| formula | symmetry | theory | result | expt. |
|---|---|---|---|---|
| Ba8Y4CuMo3O24 | I4/m | r²SCAN+U+rVV10 | density 6.17 g/cm³; signed distance to the hull of all other phases (positive above) 23 meV atom⁻¹ | - |
| InNaK2Sb2 | Cmce | r²SCAN+rVV10 | density 3.82 g/cm³; signed distance to the hull of all other phases (positive above) -72 meV atom⁻¹; E_coh per atom 2.49 eV per atom | InNaK2Sb2 (phase not stated): density 3.784 g/cm³ (calculated from X-ray cell) |
| Ta2Ba2O7 | Fd-3m | r2SCAN | density 7.69 g/cm³; signed distance to the hull of all other phases (positive above) 159 meV atom⁻¹; E_coh per atom 6.77 eV per atom | - |
| Mn4Fe2Ga3 | C2/m | r2SCAN | density 7.62 g/cm³; signed distance to the hull of all other phases (positive above) 41 meV atom⁻¹; E_coh per atom 3.56 eV per atom; DOS at E_F 0.46 per eV per atom | - |